Computed values

formula & symmetry & method & Im ε$_{inter}$ at ħω = 3 eV & Im ε$_{inter}$ at ħω = 5 eV \\
\hline
Mg$_3$Pd$_3$Sn intermetallic & Cmmm & r2SCAN meta-GGA & 7.9 & 5.2 \\
Sc$_2$RhIrIn$_4$ intermetallic & Amm2 & r2SCAN meta-GGA & 16 & 7.6 \\